crystal	symmetry	method	remark	Hf₃ZrO₈–Hf₃SnO₈ mixing energy (I4̄2m endmembers as reference) [meV atom⁻¹]
Hf₆ZrSnO₁₆	Amm2, no. 38	DFT (PBEsol)	doubtful: the reference from which the result counts may be unsound	3.597